First-principles data

Compound	Case	Theory	Remark	Result
non-crystalline SiO<sub>2</sub> bearing 4.1 fluorine atoms per nm²	etch step (*O)2SiF2 + CF2(g) → (*O)SiF2-CF2-*O (CF2 inserting into the Si-O back bond), initial bond lengths of one Si at the site: Si–F 1.56, 1.58 Å and Si–O 1.60, 1.61 Å, 1.61 Å bond cleaved, 1.45 nm² cell	transition-state theory on rev-vdW-DF2//r2SCAN+rVV10	r2SCAN+rVV10 missed its lab check on barriers; one patch of a glass that a learned potential made; one site of one small amorphous model; the surface is metastable, as it has a lower form	log10 of the rate of crossing the barrier in s⁻¹ (from the gas at 1 Torr, per free site, 25 °C) -4.7; log10 of the rate of crossing the barrier in s⁻¹ (from the gas at 1 Torr, per free site, 250 °C) -2.3; log10 of the rate of crossing the barrier in s⁻¹ (from the gas at 1 Torr, per free site, 600 °C) -0.9; log10 of the rate constant of crossing the barrier in s⁻¹ (from the adsorbed state, 25 °C) 2.9; log10 of the rate constant of crossing the barrier in s⁻¹ (from the adsorbed state, 250 °C) 6.4
Si0.5Ge0.5(100)-(2×1), with one H on each dimer atom	etch step (*Ge)(*GeH)(*Si)Si(OH) + H2O(g) → (*GeH)(*Si)Si(OH)2 + *GeH (H2O breaking the Si-Ge back bond), at the Si that starts bonded to O at 1.66, Si at 2.36, Ge at 2.40 and Ge at 2.47 Å, whose 2.40 Å bond breaks, 1.22 nm² cell	transition-state theory on r2SCAN+rVV10	this method missed its lab check on barriers; one random arrangement of the alloy	log10 of the rate of crossing the barrier in s⁻¹ (from the gas at 1 Torr, per free site, 25 °C) -14.3; log10 of the rate of crossing the barrier in s⁻¹ (from the gas at 1 Torr, per free site, 250 °C) -7.5; log10 of the rate of crossing the barrier in s⁻¹ (from the gas at 1 Torr, per free site, 600 °C) -3.8; log10 of the rate constant of crossing the barrier in s⁻¹ (from the adsorbed state, 25 °C) -12.6; log10 of the rate constant of crossing the barrier in s⁻¹ (from the adsorbed state, 250 °C) -2.5; log10 of the rate constant of crossing the barrier in s⁻¹ (from the adsorbed state, 600 °C) 2.9
Cl-terminated Si(111)	reaction P(SiH3)3(g) + Cl* → P(SiH3)2* + SiH3Cl(g) (exchange with a surface group; the two bonds swap partners) at a surface Si atom, calculated in a cell of 1.15 square nanometers	transition-state theory on HSE06-D3(BJ)//r2SCAN+rVV10 with a CCSD(T) cluster correction	not checked against measurements	log10 of the rate of crossing the barrier in s⁻¹ (from the gas at 1 Torr, per free site, 400 °C) -23.0; log10 of the rate of crossing the barrier in s⁻¹ (from the gas at 1 Torr, per free site, 600 °C) -18.1; log10 of the rate of crossing the barrier in s⁻¹ (from the gas at 1 Torr, per free site, 800 °C) -15.1; log10 of the rate of crossing the barrier in s⁻¹ (from the gas at 1 Torr, per free site, 1000 °C) -13.0; log10 of the rate constant of crossing the barrier in s⁻¹ (from the adsorbed state, 400 °C) -15.0; log10 of the rate constant of crossing the barrier in s⁻¹ (from the adsorbed state, 600 °C) -9.7
Si<sub>0.25</sub>Ge<sub>0.75</sub> (001) 2x1, clean, fully strained to Si, in-plane strain −3.0%	reaction AsH3(g) → AsH2* + H* (dissociative adsorption) at the two atoms of one dimer (bare Si and bare Si), cell cross-section 2.36 nm² parallel to the surface	transition-state theory on rev-vdW-DF2//r2SCAN+rVV10	r2SCAN+rVV10 missed its lab check on barriers; one random arrangement of the alloy	log10 of the rate of crossing the barrier in s⁻¹ (from the gas at 1 Torr, per free site, 300 °C) 3.4; log10 of the rate of crossing the barrier in s⁻¹ (from the gas at 1 Torr, per free site, 400 °C) 3.2; log10 of the rate of crossing the barrier in s⁻¹ (from the gas at 1 Torr, per free site, 500 °C) 3.1; log10 of the rate constant of crossing the barrier in s⁻¹ (from the adsorbed state, 300 °C) 8.2; log10 of the rate constant of crossing the barrier in s⁻¹ (from the adsorbed state, 400 °C) 8.8; log10 of the rate constant of crossing the barrier in s⁻¹ (from the adsorbed state, 500 °C) 9.3